## adlayer of WCp on Si-terminated tetragonal WSi2(112), simulation cell of 1.66 nm² in the surface plane
r2SCAN+rVV10//rev-vdW-DF2 results
remark: not checked against measurements
mean formation energy per adsorbate (4.2 per nm², against W(s), CH4(g) and H2(g)): 5.30 eV

## CHC/Al3Ta(110) adlayer system with Al termination, simulation cell of 1.4 nm² in the surface plane
optB88-vdW//rev-vdW-DF2 results
remark: not checked against measurements; the surface itself rearranges; at best metastable in rev-vdW-DF2
mean formation energy per adsorbate (11.5 per nm², against CH4(g) and H2(g)): 3.53 eV

## BH on Ru(10-11), simulation cell of 0.93 nm² in the surface plane
r2SCAN+rVV10//rev-vdW-DF2 results
mean formation energy per adsorbate (1.1 per nm², against BH3(g) and H2(g)): -2.63 eV
mean formation energy per adsorbate (4.3 per nm², against BH3(g) and H2(g)): -2.54 eV
mean formation energy per adsorbate (7.6 per nm², against BH3(g) and H2(g)): -2.36 eV
mean formation energy per adsorbate (9.7 per nm², against BH3(g) and H2(g)): -2.27 eV
mean formation energy per adsorbate (11.9 per nm², against BH3(g) and H2(g)): -2.21 eV
mean formation energy per adsorbate (15.1 per nm², against BH3(g) and H2(g)): -2.13 eV

## an adlayer of N(CH3)2 on Si/Ti-terminated C54-TiSi2(131) (axes a < b < c), 1.11 nm² cell
RPBE//rev-vdW-DF2 results
remark: not checked against measurements; a forced packing, past saturation
mean formation energy per adsorbate (6.3 per nm², against CH4(g), NH3(g) and H2(g)): 3.19 eV

## overlayer of OH on the N-terminated (10-11) surface of ε-TaN, simulation cell of 1.12 nm² in the surface plane
RPBE//rev-vdW-DF2 results
remark: not checked against measurements
mean formation energy per adsorbate (0.9 per nm², against H2O(g) and H2(g)): -1.63 eV
mean formation energy per adsorbate (3.6 per nm², against H2O(g) and H2(g)): -1.66 eV
mean formation energy per adsorbate (5.4 per nm², against H2O(g) and H2(g)): -1.43 eV
mean formation energy per adsorbate (7.1 per nm², against H2O(g) and H2(g)): -1.33 eV
mean formation energy per adsorbate (8.9 per nm², against H2O(g) and H2(g)): -1.22 eV
mean formation energy per adsorbate (10.7 per nm², against H2O(g) and H2(g)): -1.04 eV

## an adlayer of acac on Ni/Si-terminated NiSi(010) (axes b < a < c), 1.73 nm² cell, acac: acetylacetonate
r2SCAN+rVV10//rev-vdW-DF2 results
remark: not checked against measurements
mean formation energy per adsorbate (0.6 per nm², against CH4(g), H2O(g) and H2(g)): 2.74 eV
mean formation energy per adsorbate (1.2 per nm², against CH4(g), H2O(g) and H2(g)): 2.75 eV
mean formation energy per adsorbate (1.7 per nm², against CH4(g), H2O(g) and H2(g)): 2.87 eV
mean formation energy per adsorbate (2.3 per nm², against CH4(g), H2O(g) and H2(g)): 2.98 eV
mean formation energy per adsorbate (2.9 per nm², against CH4(g), H2O(g) and H2(g)): 3.50 eV
mean formation energy per adsorbate (3.5 per nm², against CH4(g), H2O(g) and H2(g)): 3.89 eV

## acetylacetonate adsorbates on molybdenum (111), 1.55 nm² cell, acac: acetylacetonate
optB88-vdW//rev-vdW-DF2 results
remark: not checked against measurements
mean formation energy per adsorbate (0.6 per nm², against CH4(g), H2O(g) and H2(g)): 2.17 eV
mean formation energy per adsorbate (1.9 per nm², against CH4(g), H2O(g) and H2(g)): 2.07 eV
mean formation energy per adsorbate (2.6 per nm², against CH4(g), H2O(g) and H2(g)): 2.26 eV
mean formation energy per adsorbate (3.2 per nm², against CH4(g), H2O(g) and H2(g)): 2.52 eV
mean formation energy per adsorbate (3.9 per nm², against CH4(g), H2O(g) and H2(g)): 2.85 eV

## adlayer of N* on ScSi(010) (Sc/Si termination, c < a < b), simulation cell of 1.16 nm² in the surface plane
r2SCAN+rVV10//rev-vdW-DF2 results
remark: not checked against measurements; the surface itself rearranges; the thin slab's top layer has slid
mean formation energy per adsorbate (13.8 per nm², against N2(g)): -1.60 eV

## an adlayer of atomic H on Si-terminated tetragonal MoSi2(112), 1.24 nm² cell
RPBE//rev-vdW-DF2 results
remark: not checked against measurements; the surface itself rearranges
mean formation energy per adsorbate (14.5 per nm², against H2(g)): -0.07 eV
mean formation energy per adsorbate (16.9 per nm², against H2(g)): -0.02 eV
mean formation energy per adsorbate (19.4 per nm², against H2(g)): 0.01 eV

## an adlayer of atomic Ru on Ru/Si-terminated CsCl-type RuSi(110), 0.97 nm² cell
rev-vdW-DF2 results
remark: not checked against measurements
mean formation energy per adsorbate (1.0 per nm², against Ru(s)): 1.86 eV

## CoSi2(111)-Si surface carrying an atomic N adlayer, simulation cell of 1.12 nm² in the surface plane
rev-vdW-DF2 results
remark: not checked against measurements; the surface itself rearranges; lies above a mixture of thinner and denser layers in rev-vdW-DF2
mean formation energy per adsorbate (3.6 per nm², against N2(g)): 0.17 eV

## Si adatom overlayer on Ni(111), simulation cell of 0.85 nm² in the surface plane
RPBE//rev-vdW-DF2 results
remark: not checked against measurements; at best metastable in rev-vdW-DF2
mean formation energy per adsorbate (15.3 per nm², against SiH4(g) and H2(g)): -0.48 eV
mean formation energy per adsorbate (16.5 per nm², against SiH4(g) and H2(g)): -0.41 eV

## NH2 on Ir(211), simulation cell of 1.09 nm² in the surface plane
rev-vdW-DF2 results
mean formation energy per adsorbate (0.9 per nm², against NH3(g) and H2(g)): -1.30 eV
mean formation energy per adsorbate (3.7 per nm², against NH3(g) and H2(g)): -1.05 eV
mean formation energy per adsorbate (5.5 per nm², against NH3(g) and H2(g)): -0.85 eV
mean formation energy per adsorbate (7.3 per nm², against NH3(g) and H2(g)): -0.62 eV
mean formation energy per adsorbate (9.1 per nm², against NH3(g) and H2(g)): -0.47 eV
mean formation energy per adsorbate (11.0 per nm², against NH3(g) and H2(g)): -0.37 eV

## CH3C/Mo3Si(110) adlayer system with Si termination, simulation cell of 1.35 nm² in the surface plane
rev-vdW-DF2 results
remark: not checked against measurements
mean formation energy per adsorbate (9.6 per nm², against CH4(g) and H2(g)): 2.27 eV
mean formation energy per adsorbate (10.3 per nm², against CH4(g) and H2(g)): 2.41 eV
mean formation energy per adsorbate (11.8 per nm², against CH4(g) and H2(g)): 2.69 eV

## Al3Sc(111) slab with Al/Sc termination and a CN adsorbate layer, simulation cell of 1.16 nm² in the surface plane
r2SCAN+rVV10//rev-vdW-DF2 results
remark: not checked against measurements; the surface itself rearranges
mean formation energy per adsorbate (0.9 per nm², against CH4(g), NH3(g) and H2(g)): 2.09 eV
mean formation energy per adsorbate (5.2 per nm², against CH4(g), NH3(g) and H2(g)): 2.45 eV

## an adlayer of RuCp on Al-terminated RuAl(100), 1.61 nm² cell
r2SCAN+rVV10//rev-vdW-DF2 results
remark: not checked against measurements
mean formation energy per adsorbate (0.6 per nm², against Ru(s), CH4(g) and H2(g)): 5.61 eV
mean formation energy per adsorbate (1.2 per nm², against Ru(s), CH4(g) and H2(g)): 5.55 eV
mean formation energy per adsorbate (1.9 per nm², against Ru(s), CH4(g) and H2(g)): 5.51 eV
mean formation energy per adsorbate (2.5 per nm², against Ru(s), CH4(g) and H2(g)): 5.48 eV
mean formation energy per adsorbate (3.1 per nm², against Ru(s), CH4(g) and H2(g)): 5.52 eV
mean formation energy per adsorbate (3.7 per nm², against Ru(s), CH4(g) and H2(g)): 5.61 eV

## an adlayer of Cp on Si-terminated NbSi2(10-12), 1.53 nm² cell
RPBE//rev-vdW-DF2 results
remark: not checked against measurements
mean formation energy per adsorbate (4.6 per nm², against CH4(g) and H2(g)): 7.28 eV

## NH2 on Pt(111), simulation cell of 1.29 nm² in the surface plane
rev-vdW-DF2 results
mean formation energy per adsorbate (0.8 per nm², against NH3(g) and H2(g)): -0.17 eV
mean formation energy per adsorbate (3.1 per nm², against NH3(g) and H2(g)): -0.06 eV
mean formation energy per adsorbate (4.7 per nm², against NH3(g) and H2(g)): 0.05 eV
mean formation energy per adsorbate (6.2 per nm², against NH3(g) and H2(g)): 0.14 eV
mean formation energy per adsorbate (9.3 per nm², against NH3(g) and H2(g)): 0.25 eV
mean formation energy per adsorbate (10.9 per nm², against NH3(g) and H2(g)): 0.31 eV

## an adlayer of atomic H on Si-terminated HfSi(210) (axes b < c < a), 1.07 nm² cell
rev-vdW-DF2 results
remark: not checked against measurements; the surface itself rearranges; at best metastable in rev-vdW-DF2
mean formation energy per adsorbate (23.4 per nm², against H2(g)): -0.03 eV

## I adatom overlayer on W(110), simulation cell of 1.14 nm² in the surface plane
RPBE//rev-vdW-DF2 results
mean formation energy per adsorbate (0.9 per nm², against I2(g)): -2.01 eV
mean formation energy per adsorbate (1.8 per nm², against I2(g)): -1.99 eV
mean formation energy per adsorbate (2.6 per nm², against I2(g)): -1.98 eV
mean formation energy per adsorbate (3.5 per nm², against I2(g)): -2.00 eV
mean formation energy per adsorbate (4.4 per nm², against I2(g)): -1.90 eV
mean formation energy per adsorbate (5.3 per nm², against I2(g)): -1.81 eV

## atomic fluorine adsorbed as a layer on Si/Ti-terminated Ti5Si3(0001), simulation cell of 1.44 nm² in the surface plane
rev-vdW-DF2 results
remark: not checked against measurements; the surface itself rearranges; at best metastable in rev-vdW-DF2; the program warned about an electronic state; may be far too high, as forms that rebuild the surface were set aside
mean formation energy per adsorbate (18.1 per nm², against F2(g)): -3.71 eV

## Cu(111) surface covered with Me-amd ligands, 1.41 nm² cell, Me-amd: N,N'-dimethylacetamidinate
optB88-vdW//rev-vdW-DF2 results
remark: not checked against measurements
mean formation energy per adsorbate (0.7 per nm², against CH4(g), NH3(g) and H2(g)): 3.59 eV
mean formation energy per adsorbate (1.4 per nm², against CH4(g), NH3(g) and H2(g)): 3.59 eV
mean formation energy per adsorbate (2.1 per nm², against CH4(g), NH3(g) and H2(g)): 3.54 eV
mean formation energy per adsorbate (2.8 per nm², against CH4(g), NH3(g) and H2(g)): 3.55 eV
mean formation energy per adsorbate (3.5 per nm², against CH4(g), NH3(g) and H2(g)): 3.68 eV
mean formation energy per adsorbate (4.3 per nm², against CH4(g), NH3(g) and H2(g)): 4.15 eV

## an adlayer of atomic Al on Al-terminated θ-CuAl2(001), 1.46 nm² cell
RPBE//rev-vdW-DF2 results
remark: not checked against measurements; lies above a mixture of thinner and denser layers in rev-vdW-DF2
mean formation energy per adsorbate (2.7 per nm², against Al(s)): 0.10 eV
mean formation energy per adsorbate (5.5 per nm², against Al(s)): 0.07 eV
mean formation energy per adsorbate (8.2 per nm², against Al(s)): 0.03 eV

## an adlayer of Me-amd on Rh(111), 1.57 nm² cell, Me-amd: N,N'-dimethylacetamidinate
optB88-vdW//rev-vdW-DF2 results
remark: not checked against measurements
mean formation energy per adsorbate (0.6 per nm², against CH4(g), NH3(g) and H2(g)): 2.78 eV
mean formation energy per adsorbate (1.3 per nm², against CH4(g), NH3(g) and H2(g)): 2.82 eV
mean formation energy per adsorbate (1.9 per nm², against CH4(g), NH3(g) and H2(g)): 2.83 eV
mean formation energy per adsorbate (2.5 per nm², against CH4(g), NH3(g) and H2(g)): 2.85 eV
mean formation energy per adsorbate (3.2 per nm², against CH4(g), NH3(g) and H2(g)): 2.98 eV
mean formation energy per adsorbate (3.8 per nm², against CH4(g), NH3(g) and H2(g)): 3.24 eV